crystal & symmetry & case & theory & remark & result \\
\hline
short-circuited Pt(111)/HfO2(001)/Pt(111) capacitor with a polar Pca2_1 film & - & 8 cation planes thick, fcc Pt strained to fit the film, abrupt single-domain model, polarization counted from cubic fluorite & RPBE on r2SCAN+rVV10 geometries & the same calculation in HSE06 missed its lab check; the electrode is strained by up to 6.2%; an electrode reconstructed & electron Schottky barrier height with polarization pointing away from the interface 2.86 eV; conduction-band offset from the electrode Fermi level (P toward the interface) 3.11 eV; Φp (P pointing away from the interface) 1.72 eV; hole barrier Φh at the interface with positive bound polarization charge 1.48 eV \\
wurtzite aluminium nitride & - & complex of a N monovacancy and a H interstitial defect, charge +2, atom: Al with 3 N at 1.83 to 1.84 Å, 2.0 Å from the defect & r2SCAN ΔSCF & such values missed their lab check, which had only other elements; the H fills the vacancy & change in aluminum 2p binding energy from its perfect-crystal value 1.62 eV; initial-state Al 2p binding-energy shift with respect to the pristine crystal 1.69 eV; final-state term of the Al 2p CLS (referenced to the defect-free bulk) -0.07 eV \\
gas-phase dissociative ionization e⁻ + MoCl5(SMe2) → MoCl5⁺ + Me2S + 2 e⁻ & - & - & B2GP-PLYP-D3(BJ)//ωB97X-D3(BJ) & not checked against measurements & thermochemical threshold Eth(0 K) 9.87 eV \\
a free-standing (101) film of 5 cation layers cut from tetragonal (P42/nmc) ZrO2 & - & indexed on a 3.6 × 3.6 × 5.2 Å cell, with 1 × (O replaced by 2 Cl) on each face per 45 Å² cell & LDA on r2SCAN+rVV10 geometries & not checked against measurements & surface energy σ (mean of both faces, relative to the crystal and free HCl and H2O at 0 K) 0.62 J m⁻²; relative energy (references: monoclinic P21/c bulk, free HCl and free H2O, 0 K) 229.6 meV per cation; total energy of the corresponding bulk phase relative to the bulk m-phase (P21/c) 54.7 meV per cation; E_sub per substitution of 2 Cl for one O on the pristine slab, using HCl and producing H2O (negative when energetically favoured) -2.256 eV; magnitude of the vacuum-level offset between the two faces 0.00 eV \\
dissociative attachment of a free electron to IrBr(CO) (gas phase, products Ir(CO)⁻ and Br) & - & - & CCSD(T)//ωB97X-D3(BJ) & not checked against measurements & thermochemical threshold Eth(0 K) 1.32 eV \\
the reaction MoCp(CO)2(NO)(g) + 2 HCHO(g) → Mo(s) + CO2(g) + 2 C2H2(g) + HCN(g) + 3 CO(g) + 2 H2(g) & - & - & optB88-vdW//rev-vdW-DF2 & this method missed its lab check, putting depositions too far uphill & electronic energy change of the reaction, ΔE 5.78 eV; ΔrG at 200 °C, pi = 1 bar for every gas 1.02 eV; ΔrG at 300 °C, pi = 1 bar for every gas 0.16 eV; ΔrG at 400 °C, pi = 1 bar for every gas -0.70 eV \\
zinc-blende GaAs & F-43m & P on Ga's site, charge +1, spin 1/2, about C3v symmetry, nucleus: P with 4 As at 2.42 to 2.46 Å, part of the defect, 2.46 Å from the atom with the most spin & DD-PBE0 on HSE06 geometries & the isotropic part lacks core polarization & isotropic hfcc a(³¹P) 2639 MHz; axial hyperfine parameter b of phosphorus-31 (with A∥ = a + 2b) 8.82 MHz \\
monolayer WS2 sandwiched between two MoS2 monolayers in the AbA CaC AbA configuration & - & sites lettered from the bottom, anions in capitals, strained to a common lattice & r2SCAN+rVV10 & not checked against measurements & vertical distance between the adjacent surface atomic planes of layers 1 and 2, counted from the bottom 3.113 Å; vertical distance between the adjacent surface atomic planes of layers 2 and 3, counted from the bottom 3.113 Å \\